interstitial molecular N2 in amorphous indium zinc oxide (In:Zn = 1:5) by DD-PBE0 (remark: a learned potential made the glass; not checked against measurements; a lower hop is often missed; one hop doesn't show how mobile it is) -> site-to-site standard deviation of the lowest activation energy for a single N2 hop (sites beside voids, charge 0) 0.48 eV